| compound | symmetry | system | method | result |
|---|---|---|---|---|
| In1 O6 Sc3 | Cm | - | LDA | hole effective mass (harmonic mean over directions) 3.299 m0 |
| In3GaS4 | P3m1 | - | PBE+D3(BJ) | hole effective mass (harmonic mean over directions) 0.288 m0; Hill shear modulus 18.00 GPa; aggregate Young's modulus Y (VRH) 45.13 GPa; elastic stiffness constant C11 80.31 GPa; elastic stiffness constant C12 26.29 GPa |
| ordered AlSe0.5S0.5 | P-6m2 | - | r²SCAN+rVV10 | hole effective mass (harmonic mean over directions) 0.530 m0 |
| Li4 O1 S3 Zr1 | Cmc2_1 | -0.8% uniaxial strain along [100] | PBE | hole effective mass (harmonic mean over directions) 1.239 m0; energy difference ΔE with respect to the unstrained lattice 0.231 meV/atom; applied uniaxial stress (σ > 0 for tension) -0.403 GPa |
| Cd1 Mg3 Se6 Zn2 | P3m1 | +3.38% shear strain between [1-100] and [0001] | PBE | hole effective mass (harmonic mean over directions) 0.448 m0; energy difference ΔE with respect to the unstrained lattice 1.398 meV/atom; shear stress 0.500 GPa |
| In2AlAs3 | I-4m2 | -3.6% biaxial strain in the (110) plane, other dimensions held | PBE | hole effective mass (harmonic mean over directions) 0.086 m0; energy difference ΔE with respect to the unstrained lattice 29.46 meV/atom; mean in-plane stress σ∥ (positive = tensile) -5.162 GPa |
| Ge1 O3 Zr1 | I4/m | at 0.5 GPa | PBEsol | hole effective mass (harmonic mean over directions) 1.470 m0 |
| pyrochlore bismuth stannate | Fd-3m | +3% biaxial strain in the (001) plane | PBEsol | hole effective mass (harmonic mean over directions) 2.682 m0; mean in-plane stress σ∥ (positive = tensile) 8.010 GPa |